Relaxed structures from a DFT study of N on O's site near the interface of amorphous Al2O3 on amorphous InGaZnO4

They can include metastable forms and reference structures, such as a clean host or a free molecule. Learned potentials proposed many of the starting structures, and made any amorphous part.

A periodic cell (Al104Ga40In40NO315Zn40, charge +3, net moment 2 μB), relaxed in HSE06:
540
Lattice="11 11 0 -11 11 0 0 0 25.6374" pbc="T T T"
O -3.374 9.499 0.144
O 0.222 9.972 0.109
Ga -2.678 3.763 0.242
Ga -2.508 14.494 0.185
O 0.259 20.951 0.226
O 7.419 9.035 0.341
In 2.368 3.654 0.385
In 2.706 15.042 0.371
O -5.237 7.279 0.643
Zn 3.469 11.734 0.622
Zn 6.365 10.598 0.704
Zn -7.409 11.547 0.683
Zn -4.115 11.159 0.754
N 4.455 5.815 0.878
O -1.959 5.313 1.036
In -7.32 7.649 1.03
O 1.365 7.795 1.037
In -1.572 9.083 1.024
Ga -5.27 5.401 1.083
In -0.002 6.152 1.137
In 3.43 7.928 1.079
O 1.532 18.852 1.143
In -1.633 19.994 1.064
O -5.139 14.135 1.216
O 5.798 14.239 1.224
Ga -4.641 15.963 1.206
O -2.793 16.114 1.186
O 3.873 16.498 1.217
In 0.253 17.255 1.321
O 3.613 5.195 1.535
Zn 0.22 13.887 1.479
O -2.009 2.683 1.615
O -7.619 9.844 1.592
O 3.293 10.008 1.602
O 0.421 11.917 1.634
O 2.926 13.336 1.616
O -1.697 13.662 1.591
O 0.342 0.986 1.725
Zn -0.138 2.911 1.676
Zn 1.385 10.037 1.736
O -7.913 13.181 1.686
Zn -9.509 9.78 1.835
O 0.907 4.438 2.167
O 0.827 15.506 2.272
O -2.223 10.591 2.429
O 5.715 11.21 2.388
O -5.229 11.254 2.364
O -1.331 7.532 2.477
O 8.807 10.417 2.505
Ga 5.895 13.047 2.543
O -1.275 18.382 2.516
Ga -5.181 13.056 2.652
O -4.583 5.593 2.853
Zn -2.523 5.782 2.896
O 4.321 7.796 2.929
Ga -0.671 11.356 3.028
O -4.7 16.631 2.993
O -6.644 7.728 3.066
Ga 10.336 11.256 3.076
Zn -2.527 16.82 3.1
O 0.377 9.764 3.428
Ga 2.87 13.074 3.441
Zn -2.16 2.847 3.546
In -6.713 9.877 3.514
Ga -8.155 13.017 3.487
Zn -2.073 13.873 3.467
O 0.409 20.71 3.481
O 1.095 6.723 3.587
In 4.234 9.951 3.553
O 1.132 17.734 3.624
O 7.213 12.931 3.787
O -3.737 13.014 3.757
O 4.647 13.619 3.84
Ga -0.223 7.991 3.889
O -6.383 13.646 3.938
Ga 1.341 4.879 3.95
Zn 5.054 15.644 3.971
Ga 1.378 15.886 4.009
Ga -0.206 18.96 3.961
O -8.12 11.326 4.12
O 2.833 11.39 4.123
Zn -6.003 15.664 4.117
O -1.681 4.543 4.248
Zn 2.912 7.125 4.184
In 7.411 10.847 4.19
In -3.591 10.906 4.17
Zn 2.959 18.101 4.247
In -4.95 7.34 4.309
O -1.667 15.525 4.316
O 1.643 3.02 4.391
In 6.029 7.345 4.357
O 6.002 9.373 4.449
O 1.674 14.032 4.395
O -0.897 1.424 4.468
O 3.199 5.207 4.549
O -4.95 9.396 4.458
O -0.851 12.465 4.468
O 3.259 16.171 4.539
O -3.08 6.908 5.017
Zn -9.391 10.151 5.049
Zn 1.544 10.164 5.009
O -3.076 17.871 5.031
O -8.018 8.81 5.125
O 2.965 8.829 5.062
O 8.784 10.045 5.54
O -2.225 10.091 5.524
Ga 5.686 13.373 5.515
O 6.228 15.145 5.48
Ga -5.362 13.389 5.616
O -4.817 15.162 5.599
Zn 0.095 2.998 5.681
O -0.353 8.119 5.68
Zn 0.131 13.98 5.674
O -0.341 19.085 5.739
O 0.844 4.953 5.851
O 6.547 11.839 5.936
O -4.451 11.877 5.938
O 0.892 15.951 5.888
In -2.741 5.011 5.951
In -2.709 15.959 6.025
O -5.936 6.833 6.13
O 5.007 6.822 6.109
In 2.739 4.064 6.403
In 2.804 15.041 6.375
In -1.217 11.573 6.503
In 9.783 11.554 6.502
In -2.327 8.242 6.572
O -6.942 13.317 6.615
O 4.122 13.318 6.568
In -2.293 19.216 6.631
Zn 0.28 6.58 6.713
O -10.156 10.749 6.739
O 0.827 10.744 6.724
Zn 0.318 17.552 6.779
In -7.113 8.305 6.946
In 3.824 8.297 6.922
O -1.328 2.62 6.99
O -1.297 13.642 7.013
Zn 2.72 11.946 7.101
O 1.431 2.578 7.208
Zn -8.337 11.945 7.169
O 1.477 13.557 7.188
O -6.857 10.402 7.312
O 4.131 10.383 7.269
Zn -5.358 5.434 7.43
O -1.592 6.328 7.365
Zn -5.368 16.398 7.416
O -1.57 17.288 7.398
O 1.728 7.728 7.602
O 1.753 18.714 7.627
In -4.628 10.819 7.684
In 6.374 10.804 7.678
O -3.579 4.478 7.78
O -3.933 8.819 7.817
O 7.064 8.798 7.806
O -3.564 15.446 7.838
Ga 0.817 9.34 7.95
Ga 0.837 20.323 7.946
O 3.977 4.5 8.001
O 4.006 15.495 7.991
O 8.436 11.431 8.149
O -2.558 11.435 8.156
In -2.916 13.556 8.539
In 8.068 13.581 8.486
O -4.936 12.898 8.64
O 6.078 12.9 8.64
Ga -6.614 13.721 8.579
Ga 4.409 13.728 8.564
O -0.873 20.036 8.603
O -0.863 9.07 8.679
In 0.251 14.027 8.827
In 0.238 3.042 8.867
Zn -2.444 5.546 9.013
O -6.796 8.337 9.041
O 4.194 8.331 9.011
O -7.694 12.176 9.138
O 3.337 12.174 9.091
Zn -2.414 16.501 9.054
Ga -7.117 10.23 9.204
Ga 3.885 10.228 9.168
O -5.079 6.125 9.319
O 5.899 6.12 9.282
O -9.029 9.775 9.383
O 1.984 9.783 9.362
O -0.029 1.088 9.53
O -0.036 12.088 9.527
O -1.584 3.8 9.618
Zn 2.267 7.622 9.591
In 6.292 8.14 9.646
Zn 2.266 18.592 9.597
In -4.7 8.156 9.664
O -1.544 14.782 9.653
O -5.302 10.398 9.796
O 5.698 10.389 9.763
O 1.688 3.915 10.025
In -1.633 10.924 10.008
In 9.354 10.949 9.986
O 1.678 14.908 10.018
Zn 1.675 11.536 10.131
Ga -1.013 18.903 10.123
O -2.66 7.072 10.247
Ga -1.002 7.926 10.197
Zn -9.347 11.505 10.197
O -2.672 18.057 10.226
Ga 4.7 5.294 10.382
O 0.509 6.954 10.414
O -6.483 14.438 10.381
O 4.516 14.446 10.382
Ga 4.713 16.305 10.419
O 0.479 17.913 10.377
Zn 6.125 12.244 10.546
Zn -4.874 12.254 10.566
O -2.92 12.504 10.59
O 8.076 12.512 10.588
O 3.222 6.432 10.774
O 3.225 17.438 10.792
Ga 2.868 3.024 11.201
Ga 2.871 14.038 11.208
O -1.251 20.381 11.273
O -1.25 9.386 11.36
In 1.242 5.371 11.617
In 1.171 16.309 11.6
In -1.846 2.868 11.726
O 2.186 12.425 11.709
O -8.833 12.433 11.757
In -1.801 13.823 11.752
O 5.902 8.492 11.943
O 3.394 9.339 11.855
O -7.62 9.389 11.888
O 5.454 5.932 12.034
Zn -3.452 6.299 11.994
Ga -6.78 7.534 12.011
Ga 4.24 7.519 11.989
O -5.106 8.493 11.972
Zn -3.446 17.252 11.974
O -5.559 5.945 12.074
O -0.083 3.755 12.177
O 5.271 12.211 12.246
O -5.763 12.233 12.251
O -0.02 14.615 12.273
O -2.892 4.539 12.424
Zn -5.998 10.342 12.431
Zn 4.981 10.332 12.432
O -2.872 15.498 12.404
O 2.848 4.264 12.523
O 2.833 15.271 12.537
O -0.852 1.162 12.804
O -0.895 12.052 12.802
Ga 0.93 12.268 13.032
Ga 0.966 1.305 13.129
Ga -1.207 19.918 13.061
Ga -1.2 8.964 13.179
O -2.699 18.741 13.197
O -2.697 7.771 13.257
Ga 2.287 9.077 13.326
Zn 4.354 4.909 13.439
Ga -8.719 9.142 13.366
O 0.546 19.284 13.4
O 3.281 7.331 13.524
O 0.546 8.256 13.454
Zn 4.344 15.906 13.469
O 3.257 18.377 13.541
O 0.533 16.596 13.606
O 0.644 5.593 13.708
Ga 6.693 8.429 13.748
Ga -5.092 13.043 13.72
Ga 5.949 13.042 13.698
Ga -4.318 8.437 13.793
O -3.241 13.158 13.788
O 7.801 13.213 13.802
Al -0.001 4.003 13.924
O 1.557 10.738 13.861
O -9.514 10.763 13.978
O 5.864 14.837 14.049
Al -3.251 4.079 14.088
O -4.766 10.184 14.098
O 6.245 10.17 14.083
O -5.126 14.853 14.052
Al -3.236 15.023 14.061
Al 0.077 14.962 14.069
O 1.004 2.633 14.373
O 1.002 13.475 14.362
O 9.477 9.935 14.535
Al 0.649 17.966 14.6
Al 0.665 6.979 14.703
O -1.476 9.939 14.698
In -1.708 12.065 14.81
In 9.31 12.065 14.777
O -1.554 14.735 14.844
O -1.521 3.898 14.854
O -3.504 16.543 15.043
O -3.542 5.585 15.073
O 3.139 9.226 15.107
O 5.763 7.582 15.213
O -7.946 9.227 15.162
Al 3.668 7.495 15.332
O -5.268 7.61 15.251
O 4.145 5.678 15.366
Al -7.389 7.503 15.35
O -5.711 12.444 15.399
O 5.337 12.446 15.383
O 4.11 16.701 15.385
O -0.801 18.226 15.545
Al 1.965 10.451 15.578
O -0.767 7.242 15.673
Al -9.125 10.412 15.719
Al -4.833 10.931 15.692
Al 6.2 10.924 15.675
O 1.943 17.756 15.728
O 2.007 6.764 15.784
Al -5.152 16.605 15.802
O 3.065 3.382 15.893
Al -5.184 5.708 15.854
O 3.072 14.409 15.869
O 0.654 15.255 16.039
Al -2.333 17.465 16.035
Al -1.193 19.951 15.962
Al 1.383 2.521 16.14
Al 2.501 5.046 16.137
Al -2.34 6.497 16.053
Al 1.427 13.509 16.098
Al 2.41 16.045 16.105
Al -1.13 8.971 16.19
O -3.202 11.338 16.243
O 7.85 11.298 16.21
O 0.559 9.646 16.349
O 2.268 11.973 16.318
O -0.499 1.881 16.421
O 0.715 4.259 16.43
O -2.81 8.235 16.381
O 8.203 8.217 16.359
O -8.815 11.972 16.368
Al 4.617 13.776 16.402
O 0.385 20.642 16.449
O -0.437 12.876 16.542
Al -6.421 13.726 16.469
Al -1.159 3.589 16.681
Al -1.139 14.591 16.671
O 5.578 9.741 16.821
O -5.488 9.752 16.821
O -5.233 15.048 16.805
O 5.744 15.115 16.798
Al -4.484 8.221 16.943
Al 6.513 8.167 16.891
O -2.065 5.16 17.213
O 8.076 13.834 17.198
O -2.018 16.146 17.187
O -7.092 7.663 17.302
O 4.012 7.659 17.309
O -2.87 13.818 17.283
O -4.367 6.393 17.398
O -4.321 17.338 17.358
Al -3.708 4.347 17.615
Al -3.678 15.33 17.612
Al 7.95 12.187 17.725
Al -6.845 9.31 17.843
O -8.353 10.107 17.757
O 2.814 10.176 17.785
Al -3.109 12.166 17.793
O 2.626 5.219 17.902
Al 4.243 9.288 17.868
O 4.313 12.947 17.918
O 2.373 16.237 17.879
Al 1.071 9.58 18.042
O -6.765 12.87 17.965
Al 2.676 12.049 18.134
O 1.563 13.564 18.066
O 1.512 2.516 18.152
Al -8.424 11.997 18.203
Al 0.911 20.526 18.168
Al 2.781 6.882 18.355
O -0.817 9.08 18.407
Al 2.722 17.868 18.364
O -0.726 3.489 18.539
Al 1.14 4.32 18.479
O -0.621 14.566 18.546
O 1.41 7.954 18.569
O 6.513 11.587 18.593
Al -0.097 12.77 18.58
O 1.289 18.841 18.616
O -4.261 8.504 18.726
O 6.766 8.467 18.683
O -4.525 11.556 18.678
O -1.668 11.809 18.749
O -0.808 20.063 18.738
Al -0.124 1.807 18.757
O 0.125 5.748 18.848
O 0.886 11.18 18.81
O 9.299 11.831 18.799
Al 1.204 15.234 18.796
O -10.202 11.17 18.922
Al -3.767 6.797 19.142
Al -3.767 17.76 19.11
Al -1.529 5.055 19.2
Al -0.279 7.43 19.227
O -3.512 4.742 19.335
O -2.035 6.853 19.326
O -3.535 15.701 19.347
O -2.022 17.736 19.311
Al 5.133 12.547 19.446
Al -1.562 15.954 19.401
Al -0.339 18.416 19.428
Al -5.957 12.447 19.491
O -6.45 9.348 19.625
Al 6.43 10.048 19.588
Al -1.498 10.267 19.579
O 0.21 16.62 19.573
O 4.672 9.334 19.688
Al 9.483 10.327 19.703
Al -4.61 9.981 19.793
O -7.672 11.761 19.945
O 3.4 11.902 19.888
O 3.577 17.695 19.903
O 3.5 6.784 19.977
O 1.902 4.274 20.297
O 5.989 6.403 20.34
O 2.16 15.073 20.33
O -4.975 6.4 20.388
O 7.952 10.033 20.445
O 0.495 12.897 20.423
O 6.019 13.811 20.427
O -5.164 13.852 20.441
O 0.43 1.91 20.537
O -2.968 10.15 20.479
Al -6.104 7.764 20.697
Al 1.003 11.165 20.671
Al 4.922 7.773 20.804
Al -10.099 11.191 20.801
O 5.658 11.33 20.846
Al -4.89 15.65 20.759
Al 6.214 15.639 20.781
O -1.22 4.75 20.937
O -9.087 9.687 20.865
O 2.156 9.744 20.852
Al 3.819 10.497 20.922
O -5.368 11.363 20.93
Al 2.94 5.503 21.046
O 0.143 7.482 20.954
Al -7.359 10.276 21.007
O -0.504 10.289 20.992
Al 3.059 16.435 21.022
O 10.305 10.486 21.212
O -1.444 15.653 21.158
O -0.086 18.563 21.164
Al 1.323 3.06 21.433
O -4.781 8.793 21.439
Al 1.42 13.923 21.457
Al 1.712 8.14 21.74
Al -4.532 12.732 21.725
Al 6.703 12.675 21.7
O 4.474 15.545 21.676
Al 0.113 16.704 21.667
O 4.371 4.693 21.784
Al 0.076 5.8 21.773
O 6.246 8.612 21.833
Al 1.521 19.152 21.799
O -7.336 8.397 21.926
O 1.887 17.348 21.956
O 1.828 6.295 22.148
O 3.677 8.146 22.071
Al -3.365 9.55 22.082
Al 7.633 9.634 22.109
O 8.299 13.408 22.163
O -3.814 4.843 22.336
O -2.864 13.2 22.258
O -3.932 15.786 22.305
Al -2.112 4.226 22.375
Al -2.352 14.924 22.427
O 0.998 11.413 22.493
O 2.769 13.348 22.482
O -8.32 13.45 22.47
O 0.631 15.012 22.526
O 0.494 4.024 22.612
O -9.988 11.386 22.611
O 3.901 10.872 22.747
Al -0.371 10.164 22.777
O -7.153 10.929 22.775
O -1.898 9.016 22.909
O 7.188 11.204 22.95
Al 4.211 14.257 22.851
Al -6.895 14.359 22.93
Al -0.446 21.284 22.969
O -1.159 5.932 23.096
O 9.005 9.092 23.137
O -3.915 11.008 23.109
O 5.558 13.104 23.052
O -5.461 13.313 23.128
O 0.802 8.824 23.224
Al 2.471 11.774 23.258
Al -8.53 11.875 23.323
O -0.592 16.985 23.3
O 0.629 19.805 23.343
O -5.977 6.535 23.554
Al -6.846 8.006 23.565
Al 5.453 11.215 23.613
Al -4.456 5.789 23.699
Al -1.703 7.441 23.744
Al 4.285 8.297 23.672
Al -5.652 10.873 23.723
Al -2.634 12.182 23.731
Al -1.377 18.453 23.729
Al 8.638 12.726 23.791
Al -4.336 16.719 23.751
O -1.077 11.432 24.033
O -1.67 3.584 24.135
O -3.413 7.181 24.136
O -1.752 14.838 24.13
O -3.088 17.953 24.079
O 5.461 6.999 24.169
O -5.63 9.176 24.231
O 9.964 11.589 24.208
Al 0.042 15.284 24.152
Al 0.064 4.03 24.276
O 5.518 9.489 24.285
Al 6.776 8.233 24.548
O 4.172 14.477 24.605
O -7.014 14.436 24.7
O 2.843 19.136 24.703
O 2.918 8.324 24.762
O 2.092 11.621 24.922
O -4.486 15.434 24.934
Al 1.013 8.471 24.97
O -8.859 11.662 25.006
O 7.486 13.164 25.048
Al -5.295 13.672 25.018
O -4.342 4.699 25.141
Al -4.412 8.258 25.13
O 0.389 13.667 25.145
Al 5.769 13.702 25.122
Al 1.085 19.459 25.061
O 1.044 5.152 25.203
O -0.728 7.678 25.2
O -5.77 11.824 25.235
O -3.448 12.899 25.153
O 0.524 2.64 25.337
Al 0.333 11.84 25.305
O 5.213 11.888 25.292
O 1.081 16.168 25.317
O -0.662 18.63 25.382
Al 0.393 0.783 25.5
